[rev-vdW-DF2] ordered Sn0.75Ge0.25O [C2/m]: cell volume per atom = 17.5 Å3/atom
[DFT (r2SCAN)] RhAl2 [Fm-3m]: cell volume per atom = 16.6 Å3/atom
[DFT (r2SCAN)] GaIn2AsSb2 [P3m1]: cell volume per atom = 30.9 Å3/atom
[DFT (PBE)] HoCrB3C [Pbam]: cell volume per atom = 9.4 Å3/atom